Simulation summary

CaCl2 (Fm-3m) by DFT-PBE → calculated band gap 4.8 eV [measured: CaCl2 (Pnnm): band gap 10.5 eV (single crystal, XPS and quantum yield)]
NaAg3Li4S4 (P-43m) by DFT-HSE06 → calculated band gap 2.1 eV
MgSiAs2, thin film exposing the (11-20) face, about 10 Å thick (on the ordered crystal's own axes), with Bi for the outermost As by DFT-HSE06 → calculated band gap 0.7 eV
ThHfPd6 (P63/mmc) by DFT-r2SCAN → calculated band gap 0.0 eV